We ran r2SCAN on r2SCAN+rVV10 geometries on a surface O atom (bonded to Si, and to Si of the adsorbate; 0.4 Å below the adsorbate-free surface's top heavy atom) beside the adsorbed product of the step O-H* + SiH2I2 → O-SiH2I* + HI on a-SiO$_{2}$ (4.1 OH/nm²) (at a coverage of 0.69/nm²) (remark: one small patch, and a learned potential made the glass; the surface is metastable, as it has a lower form; the product may have lower forms) and found that its ground-state QTAIM charge of O is -1.63 e and its Bader charge on core-ionised O, counting the hole's positive charge is -0.91 e.
When a B$_{\mathrm{i}}$ center in monoclinic HfO$_{2}$ [P2$_{1}$/c] (net spin moment: 1 μB for charge -2, 0 μB for charge -3, metastable defect configuration for charge -3) is calculated with DD-r2SCAN + one-dimensional multiphonon theory with HSE06 coupling (remark: one charge is never the lowest (negative U); such values missed their lab check badly, and real capture can be far faster), the direct non-radiative multiphonon capture cross-section for electrons at 300 K, defect initially in charge state -2 is 6.4e-19 cm².
When O at an interstitial site in a-InGaZnO$_{4}$ (site giving a peroxo group in the 0 state, bound through one O to two Ga at 1.95 and 2.16 Å and through the other to Zn at 1.99 Å and Ga at 2.03 Å) is calculated with DD-PBE0 (remark: a learned potential made the glass; not checked against measurements, and a related check on crystals missed; one site in one model; includes a lasting rearrangement of the glass), the (0/2−) defect level below the bottom of the conduction band is 0.92 eV and the (0/2−) defect level above the top of the valence band is 2.68 eV.
We ran ωB97X-D3(BJ) on gaseous SiHBrCl2 and found that its permanent electric dipole moment (μ) is 0.79 D.
We ran HSE06 on β-MoB (crystal structure from r2SCAN, cell edges c, a, b in order of increasing length) and found that its ρλ along the a axis at constant λ is 9.91 ×10⁻¹⁶ Ω m², its ρλ along the b axis at constant λ is 8.34 ×10⁻¹⁶ Ω m², its product of bulk resistivity and electron mean free path for current along c, with constant mean free path is 5.53 ×10⁻¹⁶ Ω m² and its product of bulk resistivity and electron mean free path ρ$_{0λ}$ (constant λ, conductivity averaged over directions) is 7.47 ×10⁻¹⁶ Ω m².
When the reaction OctSH → C8H17S* + H* (by C-H scission; OctSH = 1-octanethiol) on Ru(0001) (clean surface) (1.57 nm² periodic slab, gas held at 10 Pa) is calculated with transition-state theory on r2SCAN+rVV10 (remark: this method missed its lab check on sticking probabilities; assumes that the H is carried off; crowded by its periodic images; with estimated vibrations), the log10(net TOF / s⁻¹) at 150 °C, without competing reactions is 4.2, the log10(net TOF / s⁻¹) at 250 °C, without competing reactions is 4.3, the log10(net TOF / s⁻¹) at 350 °C, without competing reactions is 4.2 and the log10(net TOF / s⁻¹) at 450 °C, without competing reactions is 4.2.
When N on Se's site next to interstitial H in zinc-blende ZnSe [F-43m] (charge 0, C3v symmetry) is calculated with PBEsol at r2SCAN's lattice, the H-N bond distance at the defect in the 64-site cell with one k-point is 1.036 Å.
When a freestanding ZrO$_{2}$ membrane with ($\bar{1}$01) faces and 5 cation layers, derived from the monoclinic P21/c polymorph (unpassivated) is calculated with r2SCAN+rVV10 (remark: the same calculation in HSE06 missed its lab check; the k-mesh can miss a band edge), the ionisation energy I from bulk E$_{v}$ (mean of top and bottom faces) is 6.92 eV.
We ran harmonic transition-state theory on RPBE//rev-vdW-DF2 on AlH$_{3}$(N(CH$_{3}$)$_{3}$)(a) → AlH$_{2}$(N(CH$_{3}$)$_{3}$)(a) + H(a) on IrAl (110) with Al/Ir termination (remark: it probably has a faster way to split) and found that its log₁₀ of the forward rate constant k$_{f}$ (s⁻¹) at 200 °C is 12.0, its log₁₀ of the forward rate constant k$_{f}$ (s⁻¹) at 300 °C is 12.2, its log₁₀ of the forward rate constant k$_{f}$ (s⁻¹) at 400 °C is 12.3 and its log10 γ at 300 °C, γ = reaction probability per gas-surface collision is 0.0.
We ran r2SCAN+rVV10 on a Ba$_{\mathrm{W}}$ center in 2H-WS$_{2}$ [P6$_{3}$/mmc] (remark: this charge state isn't settled) and found that its shortest Ba–S separation, defect charge 0 is 2.64 Å and its Ba off-site displacement, q = 0 is 0.77 Å.
We ran vdW-DF2 on SiCl$_{4}$ adsorbed on the clean Co(0001) surface (intact molecule, surface coverage 1.19 nm^-2) (remark: the same calculation in r2SCAN+rVV10 missed its lab check; at best metastable, as a reacted form is lower in r2SCAN+rVV10) and found that its binding energy to the surface (negative if bound) is -0.38 eV.
We ran harmonic transition-state theory on r2SCAN+rVV10//rev-vdW-DF2 on NbI* + H* → Nb* + HI* on an Si-terminated NbSi$_{2}$(10$\bar{1}$2) slab (remark: the same calculation in rev-vdW-DF2 missed its lab check on barriers) and found that its base-10 logarithm of the per-site forward rate constant in s⁻¹ at 200 °C and unit coverages is -15.4, its base-10 logarithm of the per-site forward rate constant in s⁻¹ at 300 °C and unit coverages is -10.3 and its base-10 logarithm of the per-site forward rate constant in s⁻¹ at 400 °C and unit coverages is -6.8.
When an isolated pair of neutral Ca and Au atoms (lowest electronic state found, relative to the separate atoms) is calculated with scalar-relativistic Hartree-Fock (remark: not checked against measurements), the interaction energy ΔE$_{int}$ at 0.7 Å is 701.0 eV, the interaction energy ΔE$_{int}$ at 0.8 Å is 415.0 eV, the interaction energy ΔE$_{int}$ at 0.9 Å is 254.1 eV, the interaction energy ΔE$_{int}$ at 1 Å is 160.9 eV, the interaction energy ΔE$_{int}$ at 1.1 Å is 104.4 eV and the interaction energy ΔE$_{int}$ at 1.2 Å is 68.79 eV.
When an O atom (bonded to 2 In and 2 Zn; 3.99 Å from the defect) at interstitial H (charge -1; as H on metal; nearest metals In at 2.0 Å, In at 2.0 Å, Zn at 2.8 Å, In at 2.9 Å and In at 3.8 Å) in amorphous indium zinc oxide with an atomic In:Zn ratio of 1:1 is calculated with HSE06 on r2SCAN geometries (remark: such values missed their lab check; a learned potential made the glass; usually not the lowest form at this charge), the ¹⁷O quadrupole coupling constant (C_Q) is 2.71 MHz.
We ran scalar-relativistic r2SCAN on an isolated pair of neutral Na and I atoms (lowest electronic state found) and found that its E(HOMO) at a distance of 1.8 Å is -5.40 eV, its E(HOMO) at a distance of 2 Å is -5.69 eV and its E(HOMO) at a distance of 2.2 Å is -5.63 eV.
We ran PBEsol on rescaled r2SCAN geometries on a free-standing 0.62 nm thick (100) film of Ag [Fm-3m] (3 atomic layers) and found that its Fermi-level DOS per atom is 0.311 states/(eV atom).
We ran PBEsol on HSE06 geometries on F on O's site next to interstitial H in alpha-Al2O3 [R-3c] (charge -1, spin 1/2, about C1 symmetry, nucleus: F with 2 Al at 1.82 to 1.95 Å and 1 H at 2.00 Å, part of the defect, 2.87 Å from the atom with the most spin) (remark: this charge is never the stable one) and found that its Voronoi atomic spin population ρ is 0.065 electrons.
When SiHI$_{3}$(a) → SiHI$_{2}$(a) + I(a) on NiSi(111)-Ni/Si is calculated with harmonic transition-state theory on rev-vdW-DF2 (remark: this method missed its lab check on barriers; the saddle is mainly another motion than the bond's breaking; further bonds break past the saddle), the log₁₀ of the forward rate constant k$_{f}$ (s⁻¹) at 200 °C is 11.8, the log₁₀ of the forward rate constant k$_{f}$ (s⁻¹) at 300 °C is 11.9, the log₁₀ of the forward rate constant k$_{f}$ (s⁻¹) at 400 °C is 12.0, the log10 k$_{b}$ (s⁻¹ per site, unit coverages) at 300 °C is -2.1 and the log10 γ at 300 °C, γ = reaction probability per gas-surface collision is 0.0.
When SiClF$_{3}$(ads) → SiF$_{3}$(ads) + Cl(ads) on Si-terminated PtSi(011) (axes b < a < c) is calculated with RPBE//rev-vdW-DF2, the E$_{TS}$ relative to the gas-phase reactant is 0.93 eV.
We ran B3LYP-D4/C-PCM with no outer waters on the dication [Co(OH)(H$_{2}$O)$_{5}$]²⁺ in water (singlet octahedral complex) and found that its largest harmonic wavenumber is 3788 cm^-1.
When a C atom (in C2H4; bonded to 2 H and C, and to N of the surface) of reacted C2H4 (inserted into a surface Si-N bond) on amorphous Si$_{3}$N$_{4}$ bearing 4.3 NH$_{2}$ groups and 4.3 NH groups per square nanometer (at a coverage of 0.86/nm²) is calculated with r2SCAN ΔSCF on r2SCAN+rVV10 geometries (remark: not checked against measurements; one small patch, and a learned potential made the glass; the surface is metastable, as it has a lower form; other products may be lower), the ΔBE(C 1s) vs. C bonded to 2 H and C in C$_{2}$H$_{4}$(g) is -1.79 eV, the initial-state contribution to the C 1s core-level shift relative to C bonded to 2 H and C in gas-phase C$_{2}$H$_{4}$ is -0.03 eV and the C 1s BE shift due to final-state effects (ref. C bound to 2 H and C in C$_{2}$H$_{4}$ vapour) is -1.76 eV.
We ran RPBE//r2SCAN+rVV10 on the reaction N(g) → N(surface) on N-adsorbed Ge(100) (θ = 3.1 N/nm², clean starting surface: p(2×2), buckled dimers) (surface area of 1.28 nm² per cell) (remark: r2SCAN+rVV10 missed its lab check on metals; a rebuilt layer, which a real surface needn't reach) and found that its mean reaction energy between zero coverage and this coverage is -4.58 eV.
We ran HSE06-D3(BJ)//r2SCAN+rVV10 on the reaction Hf* + 4 F* + 2 Sn(acac)2(g) → HfF2(acac)2(g) + 2 SnF(acac)(g) at the added Hf atom (originally bonded to 6 F) on HfF$_{4}$(100) with one added HfF$_{4}$ unit (surface area of 1.52 nm² per cell) (remark: r2SCAN+rVV10 missed its lab check on which materials etch) and found that its energy of the overall reaction per atom removed is 0.68 eV.
We ran HSE06 on r2SCAN geometries on a Zn atom (bonded to 4 O; to 5 O without the defect; 3.74 Å from the defect) at interstitial H (charge -1; as a hydroxyl; nearest metals Ga at 2.4 Å, Ga at 2.4 Å, Ga at 2.5 Å, In at 2.7 Å and In at 2.9 Å) in a-InGaZnO (In:Ga:Zn = 1:4:1) (remark: such values missed their lab check; a learned potential made the glass; metals trap two of the electrons, and in HSE06 such forms are almost never as stable as charge +1; includes a lasting rearrangement of the glass) and found that its C_Q (e²qQ/h) of ⁶⁷Zn is 16.3 MHz.
We ran DD-RSH-CAM on a Ti$_{\mathrm{i}}$ center in In$_{4}$AsP$_{3}$ [P$\bar{4}$3m] (ordered phase of the alloy) (remark: this charge state isn't settled) and found that its shortest Ti–P separation, defect charge +3 is 2.46 Å and its shortest Ti–P separation, defect charge +2 is 2.51 Å.
We ran r2SCAN+rVV10 on one Fe atom on defect-free freestanding single-layer InSe (remark: this method missed its lab check) and found that its E$_{b}$ at the lowest-energy site, relative to the free atom (positive = bound) is 2.61 eV and its most favorable site energy measured from bulk iron is 2.27 eV.
When the N-terminated rock-salt TiN(111) / L12 Al3Sc(111) junction (listed from the bottom up, matched at 4:1 surface cells, strained by up to 1.8%, close-packed rows parallel) is calculated with RPBE (remark: the same calculation in r2SCAN missed its lab check; an idealized interface), the adhesion energy of Al$_{3}$Sc on TiN is 3.58 J m⁻².
We ran LAK + Landauer transport on the fcc Ir(111) / 27.8 O atoms per nm² / fcc Ir(111) junction (listed from the bottom up, close-packed rows parallel, the two leads twinned) (remark: the same calculation in r2SCAN missed its lab check on sharp joins of pure metals; an idealized interface) and found that its specific resistance (resistance × area) is 1.09 fΩ m², its mean reflection coefficient for electrons is 66.9 % and its G/A (Landauer) is 0.6158 ×10¹⁵ S/m².
We ran transition-state theory on r2SCAN-D4//ωB97M-V on the gas-phase reaction AlH2I → AlH + HI (remark: not checked against measurements; the saddle lies below the separated products) and found that its log10 k∞ (s⁻¹) at 200 °C is -15.1, its log10 k∞ (s⁻¹) at 300 °C is -9.7 and its log10 k∞ (s⁻¹) at 400 °C is -5.9.
We ran one-shot HSE06 on r2SCAN+rVV10 orbitals and geometries on a free-standing (001) film of 6 cation layers cut from polar orthorhombic (Pca21) ZrO2 (polar axis c, 1×2 cell, with 2 × (OH⁻ added on the positive face and H⁺ added on the negative face), doped with 1 Si for Zr per 53 Å² cell, dopants in the outermost cation layer at the polarization's negative face) (remark: not checked against measurements) and found that its reaction energy for Si doping from alpha-cristobalite, expelling monoclinic-phase ZrO$_{2}$ is -0.666 eV per Si.
We ran r2SCAN-D4//ωB97X-D3(BJ) on gaseous In(OH) (name: hydroxoindium) (remark: not checked against measurements) and found that its ionization energy without geometry relaxation is 9.00 eV and its adiabatic ionisation potential (AIP) is 8.95 eV.
When a C atom (bonded to 3 F and C; one of 2 alike) of intact adsorbed hexafluoroacetylacetone (enol) on bare Cu(111) slab (at a coverage of 1.14/nm²) is calculated with r2SCAN ΔSCF on r2SCAN+rVV10 geometries (remark: not checked against measurements), the core-level C 1s binding-energy shift (relative to C bonded to 3 F and C in gaseous Hhfac, 1.34, 1.34, 1.34 and 1.52 Å from its heavy neighbours, after adding the adsorbate-free surface's work function) is -3.01 eV, the initial-state part of the C 1s shift (relative to C bonded to 3 F and C in gaseous Hhfac, 1.34, 1.34, 1.34 and 1.52 Å from its heavy neighbours, after adding the adsorbate-free surface's work function) is -0.64 eV and the final-state (screening) part of the C 1s shift (relative to C bonded to 3 F and C in gaseous Hhfac, 1.34, 1.34, 1.34 and 1.52 Å from its heavy neighbours, after adding the adsorbate-free surface's work function) is -2.37 eV.